Simulation summary

According to r2SCAN, AlHgCoRh [F$\bar{4}$3m] (remark: doubtful: the cells may be in different spin or electronic states, so their differences needn't come from the stated change) has an elastic constant C$_{44}$ of 46.61 GPa.

According to PET-OMat-S (machine-learned potential), Sn$_{5}$Co$_{4}$Fe [P4/mmm] has an elastic constant C$_{44}$ of 16.96 GPa, a Poisson's ratio (Voigt–Reuss–Hill average) of 0.414, an aggregate compressional wave velocity V$_{P}$ of 3.919 km s⁻¹, an aggregate shear-wave velocity V$_{S}$ of 1.503 km s⁻¹ and a Debye temperature from elastic wave velocities of 202.9 K.

At the SevenNet-0 (machine-learned potential) level, Cu$_{2}$ErLaSi$_{2}$ [P$\bar{3}$m1] shows an elastic constant C$_{44}$ of 33.62 GPa, a Poisson's ratio (Voigt–Reuss–Hill average) of 0.343, an aggregate compressional wave velocity V$_{P}$ of 4.355 km s⁻¹, an aggregate shear-wave velocity V$_{S}$ of 2.128 km s⁻¹ and a Debye temperature from elastic wave velocities of 263.6 K.

According to PET-OMat-S (machine-learned potential), Rb2KAg3Sb2 [R-3m] has an elastic constant C$_{44}$ of 5.67 GPa, a Poisson's ratio (Voigt–Reuss–Hill average) of 0.372, an aggregate compressional wave velocity V$_{P}$ of 2.202 km s⁻¹, an aggregate shear-wave velocity V$_{S}$ of 0.993 km s⁻¹ and a Debye temperature from elastic wave velocities of 102.2 K.